DFT results

We ran MACE-MPA-0 (machine-learned potential) on a neutral O interstitial in Ta4Rh3 (P6/mmm) (28-atom cell, Ta-rich) and found that its defect formation energy is -2.23 eV. We ran DFT-PBEsol on Vac_W⁰ (site 1 of 2) in Cr₂TiW₂N₅ (chromium titanium tungsten nitride) (#156) (relative to the pure elements, supercell of 40 atoms) (remark: doubtful: the cells may be in different spin or electronic states, so their differences needn't come from the stated change) and found that its defect formation energy is 1.93 eV.